formula, space group, case, functional, distance between V and its nearest neighbor P in the 0 charge state [Å], "distance of the V atom from the lattice site, charge 0 [Å]", distance between V and its nearest neighbor P in the -1 charge state [Å], "distance of the V atom from the lattice site, charge -1 [Å]"
AlInP2, #115, vanadium-for-Al substitution, HSE, 2.41, 0.01, 2.45, 0.14
AlGa3P4, #215, "vanadium-for-Al substitution, ordered phase of the alloy", DD-RSH-CAM, 2.40, 0.01, 2.43, 0.15